[DFT-HSE06] BN (space group F-43m), C on N's site next to a vacancy of N, in its lowest form at each charge (remark: not checked against measurements): lowest principal value of the elastic dipole (positive if it expands the crystal) (charge 0) = 0.1 eV, middle principal value of the elastic dipole (positive if it expands the crystal) (charge 0) = 1.3 eV, highest principal value of the elastic dipole (positive if it expands the crystal) (charge 0) = 4.6 eV